Calculated properties

compound; space group; system; functional; remark; result
BrClH2O2Sr2; No. 156; -; DFT (r2SCAN); -; "mh* (harmonic average over directions) 1.455 m_e; 50th-percentile optical transition energy 10.11 eV"
strontium calcium oxide SrCaO2; No. 166; superlattice period 2 + 2; DFT (PBEsol); -; "mh* (harmonic average over directions) 0.965 m_e; VRH shear modulus G 66.93 GPa; VRH Young's modulus 165.0 GPa; VRH Poisson's ratio 0.233; aggregate compressional wave velocity VP 6.645 km s⁻¹; speed of sound (shear waves, polycrystal) 3.921 km s⁻¹"
CaGeMgN4Si; No. 1; superlattice period 2 + 2; revTPSS; -; mh* (harmonic average over directions) 1.479 m_e
Ca2GeN4Si; No. 82; -; optPBE-vdW; doubtful; mh* (harmonic average over directions) 1.079 m_e
BiISe; No. 186; -; GLLB-SC; -; mh* (harmonic average over directions) 1.265 m_e
yttrium scandium nitride YScN2; No. 123; superlattice period 1 + 1; DFT (r2SCAN); -; "mh* (harmonic average over directions) 0.364 m_e; VRH shear modulus G 142.6 GPa; VRH Young's modulus 340.9 GPa; VRH Poisson's ratio 0.195; aggregate compressional wave velocity VP 8.589 km s⁻¹; speed of sound (shear waves, polycrystal) 5.287 km s⁻¹"
cesium rubidium zinc antimonide CsRbZn2Sb2; No. 164; -; SCAN+rVV10; -; mh* (harmonic average over directions) 0.073 m_e
SSeSn2; No. 6; superlattice period 3 + 3; rev-vdW-DF2; doubtful; mh* (harmonic average over directions) 0.128 m_e
wolframite-type MgO4W; -; -; hybrid DFT (HSE06); doubtful; mh* (harmonic average over directions) 2.358 m_e
Cd3MgS2Se2; No. 160; superlattice period 4 + 4; DFT (r2SCAN); -; mh* (harmonic average over directions) 0.430 m_e
F2La2SSe; No. 11; superlattice period 2 + 2; DFT (PBEsol); -; mh* (harmonic average over directions) 0.599 m_e
HfZrO4; Pm; 1 + 1 superlattice; DFT (PBEsol); doubtful; mh* (harmonic average over directions) 3.075 m_e
SSe3Sn4; No. 6; -; rev-vdW-DF2; -; mh* (harmonic average over directions) 0.325 m_e
As2Au3CsKRb; No. 166; superlattice period 2 + 2; OFR2; -; mh* (harmonic average over directions) 0.588 m_e
ScAlO3; Pm-3m; -; DFT (LDA); -; mh* (harmonic average over directions) 0.632 m_e
H2In2SSe; No. 2; superlattice period 2 + 2; DFT (LDA); -; mh* (harmonic average over directions) 1.945 m_e